| crystal | symmetry | system | theory | remark | substitutional energy [eV] |
|---|---|---|---|---|---|
| tetragonal perovskite SrRuO₃ | No. 140 | substitutional hafnium on the strontium site (Hf_Sr), 1 out of 8 | PBEsol | doubtful | -0.5 |
| NbSn₄S₈Se₂ | No. 164 | substitutional bismuth on the selenium site (Bi_Se), 1 out of 6 | vdW-DF2 | doubtful: it includes the strain energy of another functional's geometry | -0.1 |
| BaZnGa | No. 187 | substitutional silicon on the gallium site (Si_Ga), 1 out of 8 | PET-OMat-S (machine-learned potential) | - | -0.1 |
| Hf6InN | R-3 | P substituting for N, 1 in 4 | LDA | doubtful: it includes the strain energy of another functional's geometry | 3.1 |